DFT results

| compound | space group | case | theory | remark | result |
|---|---|---|---|---|---|
| Cl substituting for Ni at the coincidence interface of Si-terminated NiSi2(111) with N-terminated TiN(111) | - | one solute atom per 0.88 nm², matched at 7:12 surface cells, rotated by 10.9°, TiN strained by -2.8% and -2.8% | r2SCAN | not checked against measurements; an idealized interface, with no sites tried inside the TiN | ΔE_seg for the lowest-energy segregation site, bulk NiSi2 substitutional reference (negative = attractive) -3.86 eV |
| hydroxylated monoclinic HfO2(001), with 7.6 bridging OH per nm² | - | band of the O-H stretch of hydrogen-bonded OH bonded to two Hf (4 modes per cell), 1.1 nm² cell | r2SCAN+rVV10 | such values missed their lab check in r2SCAN+rVV10 | harmonic vibrational frequency of the band's lowest mode 3440 cm-1; harmonic vibrational frequency of the band's highest mode 3445 cm-1 |
| tungsten carbide (WC) | P-6m2, hexagonal | WC prototype, [0001] compression, all other stresses zero | r2SCAN | - | transverse strain along [2-1-10] at 0.8% compressive strain 0.1 %; transverse strain along [2-1-10] at 2% compressive strain 0.4 %; transverse strain along [2-1-10] at 4% compressive strain 0.8 %; transverse strain along [2-1-10] at 6% compressive strain 1.2 %; transverse strain along [2-1-10] at 8% compressive strain 1.7 %; transverse strain along [2-1-10] at 10% compressive strain 2.3 % |
| wurtzite AlN | P63mc | Hf on Al's site next to Ti on Al's site, charge -1, spin 3/2, about C1 symmetry, nucleus: N with 2 Al at 1.80 to 1.82 Å, 1 Hf at 2.02 Å and 1 Ti at 2.07 Å, 2.07 Å from the atom with the most spin | HSE06 | the ground state is unsure | isotropic part of the nitrogen-14 hyperfine tensor -1.34 MHz; dipolar hyperfine coupling T of ¹⁴N (A∥ = A_iso + 2T) -0.77 MHz; ¹⁴N nuclear quadrupole coupling constant -0.70 MHz; EFG asymmetry parameter η 0.37; integrated spin magnetization in the atom's Voronoi volume 0.102 electrons; s-projected spin magnetization within the atom's PAW sphere -0.001 electrons |
| bond-breaking step (CH3)2NNH2* → CH3N(CH2)NH2* + hydrogen adatom on rhodium (111) with a preadsorbed CH2CHCH2 density of 3.0 nm⁻² | - | slab cell with a surface area of 1.01 nm² | optB88-vdW//rev-vdW-DF2 | the same calculation in rev-vdW-DF2 missed its lab check on clean surfaces' barriers; the barrier may be too high, as the path starts above the reactants' lowest state; the layer rearranges into a higher form than its reference, and a lower one may exist; any barrier to entering the layer is left out | TS energy vs. gas-phase reactant 0.11 eV |
| monoclinic ZrO2 | - | vacancy–Ca complex (V_O–Ca_Zr), charge +1, spin 1/2, on the O site with 3 Zr at a mean 2.09 Å, about C1 symmetry, nucleus: O with 4 Zr at 2.15 to 2.27 Å, 2.73 Å from the atom with the most spin | r2SCAN on HSE06 geometries | this charge is never the stable one | nuclear quadrupole coupling constant of ¹⁷O -0.86 MHz; integrated spin magnetization in the atom's Voronoi volume 0.021 electrons |
| Si-O bond breaking by HF2⁻(aq) in SiO2 modeled as a Si(OSiH3)F2-OSiH3 cluster | - | extra explicit waters: 6, etchant: 1 M, mechanism: associative | ωB97M-V/SMD//B3LYP-D4 | this method missed its lab check; the change with temperature is unreliable | Gibbs free energy barrier at 80 °C (largest rise from the reactants or any preceding minimum) 42.0 kJ/mol; base-10 logarithm of the per-bond Eyring rate in s⁻¹ at 80 °C and an etchant concentration of 1 mol L⁻¹ 6.7 |
| aluminum oxide (Al2O3) | R-3c, rhombohedral | brittle cleavage along a (01-12) sheet of Sc solutes occupying Al lattice sites, corundum-type structure, 2.05 Sc per nm² or 1 per 2 primitive cells of the plane, neutral cell, cut between atomic planes 1.35 Å apart, with O outermost on both sides | r2SCAN | not checked against measurements | change in work of separation per Sc solute atom vs. the undoped crystal, without surface relaxation -0.88 eV; σ_max of the rigid traction–separation curve 40.4 GPa; relative change in peak traction with respect to the pure crystal -6.2 % |
| hafnium zirconium oxide (HfZrO4) | Pc, monoclinic | Y–W complex (Y_Zr–W_Hf), polar orthorhombic phase, Hf and Zr in alternate (001) planes, charge -1, spin 1, about C1 symmetry, nucleus: O with 1 W at 2.10 Å, 2 Zr at 2.15 to 2.30 Å and 1 Hf at 2.22 Å, 2.1 Å from the atom with the most spin | DD-PBE0 on HSE06 geometries | - | ¹⁷O A_iso 1.26 MHz; ¹⁷O anisotropic hfi parameter (A∥ − a)/2 1.85 MHz; integrated spin magnetization in the atom's Voronoi volume 0.060 electrons |
| shorted capacitor of polar (Pca21) Hf0.5Zr0.5O2 (001) on Ti-ended TiN(111) and under Ta(110) | - | 8 cation planes thick, ordered alloy, rock-salt TiN and bcc Ta strained to fit the film, abrupt single-domain model, polarization counted from cubic fluorite, at the bottom electrode | TASK on r2SCAN+rVV10 geometries | the same calculation in r2SCAN+rVV10 missed its lab check; includes any change in the interface's bonding | change in the interfacial barrier E_C − E_F on ferroelectric switching (P away from minus toward the electrode) 0.73 eV |
| H interstitial near the Si(001) interface with Si2N2O | - | site in a-Si2N2O at 0.4 Å from interface no. 2, coordinated by 1 N in the +1 state and by 1 N in the -1 state | HSE06 | one site in one model | total spin magnetisation in charge state +1 0.00 μB; nearest-neighbour distance of the H atom (H–N), q = +1 1.002 Å; atomic charge of H in the intrinsic atomic orbital basis, charge state +1 0.30 e |
| the product complex of the gas-phase protolysis Pt(MeCp)(CH3)3 + HBr → Pt(CH3)3Br + MeCpH | - | singlet; MeCpH: 1-methylcyclopentadiene | PW6B95-D3(BJ)//ωB97X-D3(BJ) | not checked against measurements | ΔH(298 K) relative to separated reactants -43.8 kJ/mol |
| the aqueous cleavage of the Si-N bond of SiF3-N(SiH3)2 (a cluster model of silicon nitride) by NH2OH (by its O) | - | 3 further explicit waters, etchant at 1 mol/L, associative path | LC-ωPBE-D3(BJ)/SMD//B3LYP-D4 | this method missed its lab check; the change with temperature is unreliable; ωB97M-V's Si-N barriers are far below those from measured etch rates | base-10 logarithm of the per-bond Eyring rate in s⁻¹ at 80 °C and an etchant concentration of 1 mol L⁻¹ 3.3 |
| diamond (space group Fd-3m) doped with 3.12 at.% substitutional nitrogen on carbon sites (5.5×10²¹ atoms/cm³) | - | periodic dopant array, charge state q = 0, cell fixed to the undoped r2SCAN lattice, local symmetry 3m, no SOC | TASK on r2SCAN geometries | not checked against measurements | calculated ⟨E⟩ − E_v of the majority-spin impurity band in the bandgap 2.26 eV; calculated energy of the in-gap impurity band bottom in the majority-spin channel with respect to the valence band edge 1.79 eV; calculated energy above E_v of the top of the majority-spin impurity band in the band gap 2.62 eV; degree of filling of the spin-majority impurity band in the forbidden gap 100 %; degree of localisation on N of the majority-spin impurity band in the gap 27 %; degree of localisation of the majority-spin in-gap impurity band on the atoms neighbouring N 47 % |
| O-doped 4H-SiC (P6₃mc, 1.56% of Si sites substituted, 7.6×10²⁰ cm⁻³) | - | neutral dopants in a periodic supercell, hexagonal site with 4 C neighbours, lattice fixed at the undoped host's r2SCAN values, site symmetry m, without spin-orbit coupling | HSE06 on r2SCAN geometries | not checked against measurements; another form is close in energy, and other methods may prefer it | calculated first moment of the lowest minority-spin in-gap impurity band above the VBM 2.24 eV; calculated bottom of the lowest in-gap impurity band (minority spin) above the VBM 2.06 eV; calculated lowest spin-minority gap impurity band, upper edge above the VBM 2.32 eV; occupancy of the lowest minority-spin impurity band in the band gap 0.0 %; PDOS weight on O of the lowest minority-spin in-gap impurity state 9 %; lowest minority-spin in-gap IB weight on O's neighbors 45 % |
| SiO2 | P41212 | α-cristobalite structure, in tension along [001], other stresses relaxed | r2SCAN | not checked against measurements; in r2SCAN an instability sets in before the peak; the crystal gives way abruptly | ε_eng at peak tensile stress 51.2 % |